Computed values

Within RPBE, W substituting for Ru at the Σ7 (321)[-111] symmetric tilt grain boundary in CsCl-type RuAl (1.0 solute atoms per nm²) (remark: not checked against measurements) is found to have a segregation energy at the most favourable site relative to the corresponding bulk RuAl site, negative if bound of -0.57 eV.